Computed values

rhombohedral CaTlSeBr in R3m, No. 160 by HISS → theoretical band gap 3.12 eV
monoclinic Sn2TaNbO7 in Cm, No. 8, +3% strain applied along the [001] axis by optB86b-vdW → theoretical band gap 1.83 eV
tetragonal SrZn2Al2 in I4/mmm, No. 139 by HSE06 → theoretical band gap 0.00 eV
monoclinic Na2SnO3 in C2/c, No. 15 by DD-RSH-CAM → theoretical band gap 5.92 eV
Rh2Ni2Mg3In in Fmmm by HSE06 → theoretical band gap 0.00 eV
Au2InAlSe4 in I-4, on the lattice of Ag2InAlSe4 by HISS → theoretical band gap 0.80 eV
rhombohedral Ru2Pt3 in R-3m, No. 166, (0001)-plane biaxial strain: +2.4%, cell clamped out of plane by HSE06 → theoretical band gap 0.00 eV
hexagonal Ba2CuZnGe2 in P-6m2, No. 187 by LDA → theoretical band gap 0.00 eV
chalcopyrite ZnGeAs2 by HSE06 → theoretical band gap 1.07 eV [experiment: band gap 1.15 eV]
tetragonal NiTeO in P4/nmm, No. 129 by HSE06 (remark: doubtful: it relaxed to a cell whose proportions differ from the given one's by over 8%) → theoretical band gap 0.00 eV
orthorhombic CoB in Pnma, No. 62 by PBEsol+SOC → theoretical band gap 0.00 eV [experiment: band gap 0 eV (a metal, no gap)]
tetragonal LiSrP in P4/nmm, No. 129 by LDA → theoretical band gap 0.77 eV
Ba2BeN2 in I4/mmm by HSE06 → theoretical band gap 1.71 eV
cubic Rb2KIrO6 in Fm-3m, No. 225 by SCAN0 → theoretical band gap 2.14 eV
monoclinic FePtNi10 in C2/m, No. 12, -0.8% strain applied along the [010] axis by HISS → theoretical band gap 0.00 eV
hexagonal AgCu in P63/mmc, No. 194 by M06-SX → theoretical band gap 0.00 eV
rhombohedral LaBiAl2O6 in R3, No. 146, (0001)-plane biaxial strain: +3%, cell clamped out of plane by PBEsol → theoretical band gap 3.11 eV
trigonal Pb5Ge4Si3 in P3m1, No. 156 by HSE06 → theoretical band gap 0.00 eV
hexagonal LaAg2Al3 in P6/mmm, No. 191 by HSE12s → theoretical band gap 0.00 eV
tetragonal ordered Mg0.5Cd0.5Se in P4/mmm, No. 123 by HSEsol → theoretical band gap 0.25 eV
cubic Rb3TeH in Pm-3m, No. 221 by HSE12 → theoretical band gap 3.72 eV
orthorhombic ordered Mg0.5Hg0.5S0.25Se0.25Te0.5 in Cmm2, No. 35 by HSE06 → theoretical band gap 1.23 eV
monoclinic LuInSe2 in Cm, No. 8 by r2SCAN+SOC → theoretical band gap 0.71 eV
Ba2V3O9 in P21 by HSEsol → theoretical band gap 2.69 eV